At the RPBE//rev-vdW-DF2 level, HCN* → CN* + H* on Ru(10-15) (remark: not checked against measurements) shows a reaction energy (each species adsorbed separately) of -0.46 eV.

At the PBEsol level, LuSn2 (Cmcm) (r2SCAN structure, axes c < a < b) shows a mean Fermi velocity of 8.48 ×10⁵ m/s.

According to DLPNO-CCSD(T)/CBS//B3LYP-D4 plus ωB97M-V/SMD solvation with no outer waters and a literature proton hydration energy, the aqueous equilibrium [Hf(OH)2(H2O)6]²⁺ + Cl⁻ + H⁺ ⇌ [HfCl(OH)(H2O)6]²⁺ + H2O (remark: not checked against measurements, and ωB97M-V/SMD's mean absolute error on binding constants is 8.1 log units) has a log10 of the equilibrium constant at 25 °C of 7.9.

At the r2SCAN+rVV10 level, a C atom (in C7H15N2, which has no bond to the surface; bonded to 3 H and C; one of 2 alike) of reacted N,N'-dimethyl-2,4-pentanediimine (enamine) (turned into C7H15N2 (with H from the slab, with no bond to the surface)) on α-cristobalite SiO2(101) slab with single (Q3) silanols at a coverage of 4.9 nm⁻² (adsorbed at a surface density of 0.61 × 10¹⁴ per cm²) (remark: other products may be lower) shows a shortest bond length C-H of 1.08 Å, a longest bond length C-H of 1.09 Å, a bond length C-C of 1.49 Å and a height above the adsorbate-free surface's top heavy atom of 2.1 Å.

According to B2GP-PLYP-D3(BJ)//ωB97X-D3(BJ), the gas-phase dissociation Ni(CO)2(NMe3) → Ni(CO)(NMe3) + CO (remark: not checked against measurements) has a bond dissociation energy at 0 K of 1.43 eV.

At the HSE06 ΔSCF level, a C atom (bonded to 3 Si at 1.99 to 2.00 Å; 0.0 Å from the defect's centre; 0.4 Å into the amorphous SiO2 from the interface at the Si face (0001) of 4H-SiC) at a C dangling bond (backed by three Si, a C adatom over a second-layer C) (charge 0; spin moment 1 μB; 0.4 Å into the amorphous SiO2 from the interface at the Si face (0001) of 4H-SiC) in a stack of model 2 of SiO2 on polar 4H-SiC surfaces (remark: atoms' shifts narrowly missed their lab check; one small model of the interface; the mean of any spin-split line; includes this model's interface dipole) shows a core-level C 1s binding-energy shift (relative to the mean line inside the 4H-SiC without the defect) of 0.55 eV.

At the r2SCAN level, Cu on one Al site paired with F displaced from the center of a second, vacant Al site in cubic aluminum (Al) (Fm-3m) (cell with 108 lattice sites, actual separation 2.40 Å, nominal site separation 2.82 Å, no bridging host atom, F 2-fold coordinated to Al) shows a change in the relaxation volume on pairing of 2.1 Å³, a largest displacement of a host atom of 0.10 Å, a Bader charge of Cu of -1.20 e, a shortest Cu-Al distance of 2.50 Å, a displacement of Cu off the lattice site of 0.45 Å and a Bader charge of F of -0.99 e.

At the B3LYP-D4/C-PCM level, the fourth transition state in the aqueous cleavage of the Si-Ge bond of SiH3-GeH3 (a cluster model of SiGe) by F⁻ (3 further explicit waters, etchant at 1 mol/L, associative path; at this point: H transfer) shows a Si-Ge distance (bond to the leaving group) of 4.258 Å and a magnitude of the imaginary frequency of 1265 cm-1.